Calculated properties

copper (space group Fm-3m), pair of substitutional tantalum (replacing copper) and interstitial carbon atoms, 108-site supercell, pair separation 1.98 Å, 4 common host neighbors, C coordinated by 5 Cu | RPBE on rescaled r²SCAN geometries (remark: not checked against measurements) | pair binding energy (positive when binding is favorable): 0.978 eV
Al7BN8 (space group Cm), W_{Al}, atomically ordered alloy, substitution at the 4b Wyckoff site, 4 neighbouring N atoms, average site–N distance 1.90 Å | DFT-r2SCAN (remark: the spin is unsure) | m_loc(W), q = -1, PAW-sphere projection: 1.36 μB
amorphous InGaZnO_x (In/Ga/Zn molar ratio 1/3/6), Zn atom (neighbours O at 1.90, 1.90, 2.04 and 2.19 Å; nearest metal Ga at 2.82 Å; 2.99 Å from the defect) at interstitial H (charge +1; as a hydroxyl; nearest metals Zn at 2.5 Å, Zn at 2.5 Å, In at 2.7 Å, Ga at 2.9 Å and Zn at 3.0 Å) | LAK on r²SCAN geometries (remark: such values missed their lab check; a learned potential made the glass; the structure isn't a minimum in HSE06) | ⁶⁷Zn quadrupolar coupling constant C_Q: -34.2 MHz | quadrupolar asymmetry: 0.67
amorphous InGaZnO_x (In/Ga/Zn molar ratio 3/1/1), Ga atom (bonded to 4 O; 3.93 Å from the defect) at an O vacancy holding one H (charge +1; as H on metal; the missing O was bonded to 2 In and 1 Ga; nearest metals Ga at 1.6 Å, In at 2.2 Å, In at 2.6 Å, In at 3.2 Å and In at 3.6 Å) | DFT-r2SCAN (remark: not checked against measurements; a learned potential made the glass; without the cell's charged background, about 0.2 eV higher per unit of positive charge; with the core hole its sign may differ) | ΔEB(Ga 1s, initial state) with respect to the pristine-film Ga average: -0.01 eV | Ga 1s binding energy shift without final-state effects, relative to the same atom in the absence of the defect: 0.09 eV
1,3-dimethylimidazol-2-ylidene adsorbed on amorphous Si2N2O with 1.7 NH2, 3.4 OH and 3.4 NH per nm², adsorbed as the whole molecule, 0.85 per square nanometre | ωB97M-V//r²SCAN+rVV10 (remark: not checked against measurements; one small patch, and a learned potential made the glass; the surface is metastable, as it has a lower form) | energy of adsorption, negative when adsorption is favorable: -1.00 eV
P-doped amorphous SiO2 (PSG) with eight Si atoms for every P atom (simulation cell Si32P4O74), one H2 molecule, single-cell bottleneck in a ring containing 6 silicon and 6 oxygen atoms, center-to-nearest-atom distance 2.15 Å in the pristine glass, closest approach 2.25 Å between H and O | rev-vdW-DF2 on r²SCAN+rVV10 geometries (remark: not checked against measurements; the glass is a bond-switching model) | energy barrier for permeation from the gas phase to the highest saddle point on the most favourable path through the glass: 0.50 eV | migration energy Em (deepest site to the peak of the lowest-barrier path across the glass): 0.63 eV
Ru(0001)-p(2×2)-O (θ = 1/4, hcp sites), C atom (bonded to 3 H and C; C-C 1.52 Å) of intact adsorbed SiMe3(NEt2), adsorption density 0.99 nm⁻² | RPBE ΔSCF on r²SCAN+rVV10 geometries (remark: its lab check passed, but had no case like this; the hole is probably overscreened in this small cell) | binding energy of the C 1s photoemission line (zero at the Fermi level, calibrated using one measured line): 285.09 eV
polar orthorhombic (Pca21) Hf0.75Zr0.25O2 with uncompensated vacancies on 1.56% of the O sites, stress-free, one quasi-random Hf24Zr8O63 cell, uniform polarization reversal with oxygen crossing the cation planes, through Pbcm | r²SCAN+rVV10 | anion switching displacement relative to the cations (mean): 0.691 angstrom | effective charge of an anion over its travel: -2.04 e
hydroxylated (-111) face of monoclinic-phase HfO2 bearing 2.3 terminal and 2.3 bridging OH groups per square nanometer, F atom (bonded to W; F-W 1.86 Å) of intact adsorbed WF6, adsorption density 0.76 nm⁻² | r²SCAN ΔSCF on r²SCAN+rVV10 geometries (remark: its lab check passed, but had no case like this) | F 1s core ionization energy (relative to the vacuum level of the surface with no adsorbate, calibrated using one experimental peak): 689.98 eV
the reaction Ir(Cp)* → Ir* + (Cp)* on Ir(211) | r²SCAN+rVV10//rev-vdW-DF2 (remark: the same calculation in rev-vdW-DF2 missed its lab check; no saddle, and the path may rise further) | ΔE_max of the proposed path vs. adsorbed reactant: 0.65 eV
underdense amorphous InGaZnO4 of density 5.24 g/cm³, O atom (bonded to 1 In, 1 Ga and 1 Zn; 2.88 Å from the defect) at interstitial H (charge +1; as a hydroxyl; nearest metals Zn at 2.7 Å, Zn at 2.7 Å, Zn at 2.7 Å, Zn at 3.5 Å and In at 3.8 Å) | LAK on r²SCAN geometries (remark: such values missed their lab check; a learned potential made the glass) | C_Q (e²qQ/h) of ¹⁷O: 2.48 MHz
B1 tantalum carbide, Mo_{Ta} | DFT-PBEsol (remark: not checked against measurements) | ΔEf at a hydrostatic volume change ΔV/V0 = -1.5%: -47 meV | ΔEf at a hydrostatic volume change ΔV/V0 = +1.5%: 45 meV | E_f(ε) − E_f(0) for biaxial strain ε = -2% in the (001) plane: -124 meV | E_f(ε) − E_f(0) for biaxial strain ε = +2% in the (001) plane: 84 meV | ΔEf at -1% strain under uniaxial stress along [100]: -23 meV | ΔEf at +1% strain under uniaxial stress along [100]: 20 meV
substrate-free Hf0.5Zr0.5O2 film 3 cation layers thick, cut parallel to the (001) plane of the tetragonal P42/nmc crystal, pristine surface, alternating planes of hafnium and zirconium, indexed using lattice parameters 3.6, 3.6 and 5.2 Å | LDA on r²SCAN+rVV10 geometries (remark: not checked against measurements) | γ_surf (mean of both faces): 1.65 J/m² | relative energy with the bulk monoclinic (P21/c) phase set to zero: 962.5 meV per cation | parent-crystal ΔE vs. bulk monoclinic (P21/c): 84.5 meV per cation | vacuum-level difference ΔE_vac between the two sides (absolute value): 0.01 eV
short-circuited W(110)/Hf0.5Zr0.5O2(001)/W(110) capacitor with a polar Pca2_1 film, 8 cation planes thick, ordered alloy, bcc W strained to fit the film, abrupt single-domain model, polarization counted from cubic fluorite, with Al in place of all the outermost cations and 1/2 O removed for each outermost cation at its top interface, polarized toward the top interface, planes counted from the interface that the polarization points away from | r²SCAN+rVV10 (remark: not checked against measurements) | mean net Bader charge on the cations of cation layer 1: 2.44 e | mean net Bader charge on the cations of cation layer 2: 2.67 e | mean net Bader charge on the cations of cation layer 3: 2.67 e | mean net Bader charge on the cations of cation layer 4: 2.67 e | mean net Bader charge on the cations of cation layer 5: 2.67 e | mean net Bader charge on the cations of cation layer 6: 2.67 e
scission of surface-bound CCHCHCHCCHCHC into surface-bound CCHCHCHC and CHCHC on Rh(111) predosed with N to 4.0 atoms/nm², surface cell area 1.01 nm² | r²SCAN+rVV10//rev-vdW-DF2 (remark: the same calculation in rev-vdW-DF2 missed its lab check on clean surfaces' barriers; the layer rearranges into a higher form than its reference, and a lower one may exist; the slab's lower magnetic state isn't used) | ETS − EIS, with the adsorbed reactant as initial state: 1.39 eV | reverse activation barrier from the separately adsorbed products: 1.13 eV | difference in gas-referenced transition-state energy between the covered and clean surfaces (covered − clean): 1.11 eV
reaction Sc(N(CH3)2)3(g) + 3 Al(C2H5)3(g) → Al3Sc(s) + 3 CH3NCH2(g) + 9 C2H4(g) + 6 H2(g) | rev-vdW-DF2 (remark: this method missed its lab check, putting depositions too far uphill) | electronic energy of reaction: 10.60 eV | free energy change of the reaction at 200 °C, 1 bar of each gas: 0.24 eV | free energy change of the reaction at 300 °C, 1 bar of each gas: -1.56 eV | free energy change of the reaction at 400 °C, 1 bar of each gas: -3.35 eV
interstitially incorporated Ag in amorphous Ti42Si8N50, seeded in the largest open-volume sites and relaxed, site-averaged | DFT-r2SCAN (remark: not checked against measurements; a learned potential made the glass; the glass settled further at some sites) | E_sol vs. bulk Ag: 0.99 eV
interstitial hydrogen at the commensurate interface between Al3Sc(111) and the nitrogen-terminated TiN(111) surface, one impurity atom per 0.87 nm², near-coincidence match of 1:4 surface cells, in-plane rotation 0°, misfit accommodated by straining TiN -3.4% and -3.4% | DFT-r2SCAN (remark: this method missed its lab check; an idealized interface, with no sites tried inside the TiN; the conductor would break within itself first) | Rice-Wang ΔW_sep per solute, solute retained on the cleaved Al3Sc surface (< 0 embrittling): -0.36 eV | ΔW_sep (solute on the Al3Sc fracture surface): -0.07 J/m²
β-Si3N4 (0001) slab with 6.0 surface NH2 and 6.0 surface NH per square nanometer, etch step (*N)2(*NH)Si(NH2) + HF(g) + NH3(g) → (*N)(*NH)SiF(NH2) + *NH + NH3(g) (HF breaking the Si-N back bond (to *N), with NH3 as the proton's relay), 1.50 nm² surface cell | ωB97M-V//r²SCAN+rVV10 (remark: r2SCAN+rVV10 missed its lab check on barriers; a better way to the gas may need less) | effective activation energy Ea,eff (largest uphill climb from any state to a later one, desorption included): 1.71 eV
gas-phase dissociative electron attachment e⁻ + SnCl2(OtBu) → SnCl(OtBu) + Cl⁻ | PBE0-D3(BJ)//ωB97X-D3(BJ) (remark: not checked against measurements) | thermochemical threshold at 0 K: -1.58 eV
amorphous In-Ga-Zn oxide (In:Ga:Zn = 3:2:1), In atom (with a share of the trapped electrons; neighbours O at 2.16, 2.18, 2.21 and 2.37 Å; nearest metal In at 2.92 Å; 2.87 Å from the defect) at interstitial H (charge -1; as a hydroxyl; nearest metals Ga at 2.4 Å, In at 2.8 Å, In at 2.9 Å, In at 3.1 Å and Ga at 3.1 Å) | HSE06 ΔSCF on r²SCAN geometries (remark: not checked against measurements; a learned potential made the glass; metals trap two of the electrons, and in HSE06 such forms are almost never as stable as charge +1; includes a lasting rearrangement of the glass; without the cell's charged background, about 0.2 eV higher per unit of positive charge) | In 3d core-level shift (CLS) from the mean In binding energy in the pristine film: -0.23 eV
amorphous indium-zinc oxide (1:3 In:Zn), Zn atom (bonded to 4 O at 1.94 to 2.07 Å), defect-free quenched configuration #3 | DFT-r2SCAN (remark: such values missed their lab check; a learned potential made the glass; the sign means little, as η is near 1) | ⁶⁷Zn quadrupolar coupling constant C_Q: -21.0 MHz | quadrupolar asymmetry: 0.98
clean Mo(110), reaction Ru(dmpd)2 → C14H21Ru* + H* (by C-H scission; Ru(dmpd)2 = bis(2,4-dimethylpentadienyl)ruthenium), 1.12 nm² supercell | RPBE//r²SCAN+rVV10 (remark: not checked against measurements) | energy of the adsorbed products relative to the separated reactants, with surface annealing: -2.09 eV
gas-phase reaction [Sn(OH)4]2 → 2 Sn(OH)4 | a collision-limit estimate on CCSD(T)//PBE0-D3(BJ) (remark: not checked against measurements) | log10 of an upper bound on the high-pressure rate constant in s⁻¹ at 200 °C: 6.7 | log10 of an upper bound on the high-pressure rate constant in s⁻¹ at 300 °C: 9.1 | log10 of an upper bound on the high-pressure rate constant in s⁻¹ at 400 °C: 10.8
TiN(111)/a-HfO2/TiN(111) MIM stack with an additional O areal density of 5.2 nm⁻², the stack's interface 2 | DFT-r2SCAN (remark: one small model of the interface; the same calculation in HSE06 failed its lab check on electron barriers) | hole injection barrier from the electrode Fermi level into the oxide valence band: 3.79 eV
W(110) with 0.9 Cl/nm² on the terrace, etch step *WOCl2 + *Cl → WOCl3(g) (the W is an adatom, and takes Cl from the terrace), 1.13 nm² surface cell | r²SCAN+rVV10 (remark: the open-shell product is less sure) | ΔZPE of reaction with the products at infinite separation: -0.03 eV
amorphous InGaZnO_x (In/Ga/Zn molar ratio 5/1/3), In atom (bonded to 5 O at 2.05 to 2.28 Å), defect-free quenched configuration #3 | DFT-r2SCAN (remark: such values missed their lab check, which had only other elements; a learned potential made the glass) | C_Q(¹¹⁵In): -84 MHz | quadrupolar asymmetry: 0.50
Pt5SiTl (space group P4/mmm), r2SCAN-relaxed structure | LAK + Boltzmann transport with a constant mean free path (remark: the same calculation in r2SCAN missed its lab check) | normal Hall coefficient at 295 K (low field along a, negative for n-type conduction): 6.21 ×10⁻¹⁰ m³/C | ordinary weak-field Hall coefficient at 295 K with the field along the c axis (negative for electron-like carriers): 2.35 ×10⁻¹⁰ m³/C | orientation-averaged normal Hall coefficient at 295 K (low field, negative for n-type conduction): 4.92 ×10⁻¹⁰ m³/C
amorphous In-Ga-Zn oxide (In:Ga:Zn = 2:2:1), O atom (bonded to 3 Ga; 3.92 Å from the defect) at interstitial H (charge +1; as a hydroxyl; nearest metals Ga at 2.3 Å, Zn at 2.5 Å, Zn at 2.9 Å, In at 3.0 Å and In at 3.1 Å) | HSE06 on r²SCAN geometries (remark: such values missed their lab check; a learned potential made the glass) | C_Q (e²qQ/h) of ¹⁷O: 5.00 MHz
boron nitride (space group F-43m), Na_{B}, -2 charge state, 1 × 10²⁰ defects per cm³, at 300 K within the relaxation time approximation, excluding scattering by free carriers | r²SCAN + T-matrix and Boltzmann transport (remark: this method missed its lab check on dopants that give free carriers; the defect's scattering is probably a little low) | 50% accumulation frequency of the lattice thermal conductivity: 6.4 THz | phonon MFP at 50% thermal conductivity accumulation: 170 nm
SiGe (F-43m) at a substitutional Bi doping level of 3.7×10²⁰ cm⁻³ (Si-site dopant fraction x = 1.56%), neutral dopants arranged periodically in an ordered alloy, fixed undoped r2SCAN cell, without spin-orbit interaction | HSE06 on r²SCAN geometries (remark: this method missed its lab check) | calculated carrier-induced bandgap shift at matched electron density (undoped host, uniform neutralising background): -0.015 eV | m*_opt (undoped host + jellium, same electron concentration): 0.324 m₀ | bare plasma energy of the jellium-doped host at the same electron density: 1.25 eV
gallium nitride, Ga_{N}, lowest-energy structure taken separately for each charge | DD-r²SCAN (remark: not checked against measurements) | relaxation volume in charge state 0: 18.1 Å³ | slope of the defect formation energy versus biaxial strain in the (001) plane (tensile positive) for charge state 0: -251 meV/% | strain coefficient of the formation energy for uniaxial stress along [100], tension positive, charge state q = 0: -84 meV/%